Q: What does PBEsol give for the (100) surface of CaPbO3 (space group Pnma) (11.8 Å film)?
A: The ionization potential (IP) is 6.23 eV.

Q: What does HSE06 give for a neutral vacant oxygen site (VO) (next to 3 Ga and 1 Mg) in rhombohedral Ga<sub>4</sub>ZnMgO<sub>8</sub> (space group R3m, #160) (28-atom cell)?
A: The theoretical largest E<sub>g</sub> near the Fermi energy is 2.613 eV and the theoretical energy of the lowest unoccupied state relative to the highest occupied state is 2.613 eV.
Experimentally, undoped Zn0.5Mg0.5Ga2O4 (alloy, spinel, Fd-3m) has an optical gap of 4.75 eV (single crystal, 298 K, direct, from α² extrapolation, optical absorption).